Computed values

Task: estimate the DFT (LDA) result for B<sub>2</sub>TaNbO<sub>8</sub> [I-4m2] (+2% uniaxial strain along [110]).
Answer: cell volume per atom 8.7 Å³ per atom

Q: What does PET-OMat-S (machine-learned potential) give for Cu<sub>3</sub>Sn [P6<sub>3</sub>/mmc] (-3% biaxial strain in the (0001) plane)?
A: The energy relative to the unstrained structure is 12.13 meV per atom and the mean biaxial stress (tension positive) is -4.292 GPa.

Q: What does DFT-r2SCAN give for ordered In<sub>0.2</sub>Ga<sub>0.8</sub>P [I-4m2] (on the lattice of InGa4As5)?
A: The calculated direct band gap is 1.014 eV.

Q: What does rigid-ion Morse (force field) give for MgZn<sub>2</sub>O<sub>3</sub> [Cmc2<sub>1</sub>]?
A: The cell volume per atom is 11.8 Å³ per atom.

Q: What does DFT-PBE give for Sr<sub>2</sub>ZrSnO<sub>6</sub> [I4/m]?
A: The lowest zone-center optical phonon frequency (negative if imaginary) is -82.68 cm-1.

Task: estimate the DFT-PBE result for ordered Ta<sub>0.5</sub>Nb<sub>0.5</sub>C [P-6m2].
Answer: volumetric mass density 9.352 g cm⁻³, mean nearest-neighbour distance 2.149 Å, unit cell dimension a 3.722 Å, c-axis lattice parameter 4.408 Å and avg. NN distance at the C site (4 neighbors) 2.163 Å

Q: What does HSEsol give for an isolated sheet of manganese phosphorus trisulfide?
A: The magnetic moment per atom is 0.20 μ_B/atom.

Task: estimate the PET-MAD-S 1.6 (machine-learned potential) result for NiZnSn<sub>8</sub> [C222].
Answer: cell volume per atom 24.2 Å³ per atom